- Cd2PI in I-42d, no. 122: DFT (r2SCAN) crystallographic density D_x 4.93 g cm⁻³, decomposition energy (negative if stable) -14 meV per atom, atomization energy per atom 2.09 eV per atom
- MgZnTeS in R3m: r2SCAN+rVV10 crystallographic density D_x 4.06 g cm⁻³, decomposition energy (negative if stable) 80 meV per atom, atomization energy per atom 3.31 eV per atom
- Rb2PbO3 in Pnma, no. 62: DFT (r2SCAN) crystallographic density D_x 5.79 g cm⁻³, decomposition energy (negative if stable) -44 meV per atom, atomization energy per atom 3.49 eV per atom [measured: density 5.84 g/cm³ (single crystal, X-ray density, X-ray diffraction)]
- BiAsTe3 in P2_1/m, no. 11: r2SCAN+rVV10 crystallographic density D_x 6.74 g cm⁻³, decomposition energy (negative if stable) 56 meV per atom, atomization energy per atom 2.70 eV per atom
- BiMnVO5 in P-1, no. 2: r2SCAN+U crystallographic density D_x 5.80 g cm⁻³, decomposition energy (negative if stable) -20 meV per atom
- TiNbB2 in Amm2: DFT (r2SCAN) crystallographic density D_x 6.13 g cm⁻³, decomposition energy (negative if stable) -1 meV per atom, atomization energy per atom 6.73 eV per atom, D(E_F) 0.40 per eV per atom
- MgPtF6 in R-3, no. 148: DFT (r2SCAN) crystallographic density D_x 5.65 g cm⁻³, decomposition energy (negative if stable) -85 meV per atom, atomization energy per atom 4.01 eV per atom
- Cd2ZnTe2Se in Cmc2_1, no. 36: DFT (r2SCAN) crystallographic density D_x 5.66 g cm⁻³, decomposition energy (negative if stable) 32 meV per atom, atomization energy per atom 2.41 eV per atom
- BaAlO(BO3) in Cccm, no. 66: DFT (r2SCAN) crystallographic density D_x 3.60 g cm⁻³, decomposition energy (negative if stable) 15 meV per atom, atomization energy per atom 6.41 eV per atom
- Li2SrNb2O7 in Cmcm, no. 63: DFT (r2SCAN) crystallographic density D_x 4.71 g cm⁻³, decomposition energy (negative if stable) 6 meV per atom, atomization energy per atom 6.06 eV per atom
- LaEr2Si4 in Immm, no. 71: DFT (r2SCAN) crystallographic density D_x 6.59 g cm⁻³, decomposition energy (negative if stable) -9 meV per atom, D(E_F) 0.35 per eV per atom
- bcc elemental iron: DFT (r2SCAN) crystallographic density D_x 7.90 g cm⁻³, decomposition energy (negative if stable) 0 meV per atom, atomization energy per atom 4.66 eV per atom, D(E_F) 0.73 per eV per atom [measured: density 7897 kg/m³ (293 K, pure), cohesive energy 418 kJ/mol (atomisation enthalpy)]